Zn substituting for Mn (10-fold site) in MnRhBi3 (C2/m) (1 in 6) was studied in AM05 (remark: doubtful: it includes the strain energy of another functional's geometry), where its substitutional energy equals -1.0 eV.
A manganese atom occupying a molybdenum lattice site (MnMo) (next to 12 Al) in ordered W₀.₅Mo₁.₅CuAl₅ (Cmmm, no. 65) (1 out of 6) was studied in HSE, where its density of electronic states g(E) within roughly 0.4 eV on either side of the Fermi level equals 0.140 states/eV per atom, its spin polarization near the Fermi level equals -18.28 %, its total spin magnetic moment of the cell equals 2.49 Bohr magnetons and its maximum atom-resolved spin moment equals 3.425 Bohr magnetons.
Within HISS, a (010) slab of La₃Bi₇ intermetallic (Cmmm, no. 65) (t_film = 13.1 Å) is found to have a theoretical band gap of 0.0 eV.
Within r²SCAN, a neutral vacant ruthenium site (Va(Ru)) in V₃Ru intermetallic (Fm3̄m, no. 225) (supercell of 32 atoms, under ruthenium-rich conditions) (remark: doubtful) is found to have a formation energy E_f of 4.8 eV.
Within LAK, an yttrium atom occupying a barium lattice site (YBa) (9-fold site) in barium hafnium oxide (Ba₃Hf₂O₇) (I4/mmm, no. 139) (1 out of 6) is found to have a total spin magnetic moment of the cell of 1 Bohr magnetons and a maximum atom-resolved spin moment of 0.242 Bohr magnetons.
Within DFT-LDA, a (010) slab of Sc₄N₂Se₃ (C2/m, no. 12) (t_film = 5.5 Å) is found to have an ionization potential (IP) of 4.4 eV.
A (110) slab of antifluorite rubidium monoxide (t_film = 14.2 Å) was studied in r2SCAN+SOC, where its surface energy equals 0.3 J m-2.
Within HSE, a niobium atom occupying a tantalum lattice site (NbTa) in TaW₂Mo intermetallic (P4/mmm, no. 123) (1 out of 8) is found to have a density of electronic states g(E) within roughly 0.4 eV on either side of the Fermi level of 0.347 states/eV per atom.
Within HSE, a (100) slab of MgIrZn₂ intermetallic (I4/mmm, no. 139) (t_film = 3.8 Å) (remark: doubtful: it includes the strain energy of another functional's geometry) is found to have a surface energy of 1.1 J m-2.
A (001) slab of B20 GaPd (t_film = 7.3 Å) was studied in r2SCAN+D3(BJ)-ATM (remark: doubtful: it includes the strain energy of another functional's geometry), where its surface energy equals 1.4 J m-2.
Within SevenNet-0 (machine-learned potential), a (001) slab of Ca₈PtIn₂ intermetallic (C2/m, no. 12) (t_film = 6.7 Å) is found to have a surface energy of 0.4 J m-2.
Within r²SCAN, a (010) slab of Hf₂RuPdBi₂ intermetallic (I4̄2d, no. 122) (t_film = 4.5 Å) is found to have an EA of 3.8 eV.
Zr₃Ir₄ intermetallic (R3̄, no. 148) was studied in r2SCAN+rVV10, where its density of electronic states g(E) within roughly 0.4 eV on either side of the Fermi level equals 0.567 states/eV per atom.
Within r²SCAN, Ti3MoC4 (I4/mmm) is found to have a lattice constant a of 4.317 angstrom, a lattice parameter c of 8.676 angstrom, a theoretical density of 5.906 g/cc, a mean nearest-neighbor separation of 2.152 angstrom and a separation of the closest pair of atoms of 2.141 angstrom.
Within HSE, a tin atom occupying a silicon lattice site (SnSi) in Ni₆SiSb (P4/mmm, no. 123) (1 out of 4) is found to have a density of electronic states g(E) within roughly 0.4 eV on either side of the Fermi level of 0.358 states/eV per atom.
The (110) surface of ZrNi5Al4 (P4/mmm) (6.1 Å film) was studied in N12 (remark: doubtful: it includes the strain energy of another functional's geometry), where its surface energy equals 1.9 J m-2.